crystal; functional; energy of grafting [eV per site]; ionisation potential [eV]; electron affinity energy [eV]
Si(111) terminated with 2/3 H and 1/3 Br under −1.5% strain; VASP (PBE); -0.245; 4.98; 4.55
CN on the C face of 3C-SiC(111) at −1% strain; VASP (PBE); 1.01; 11.2; 9.88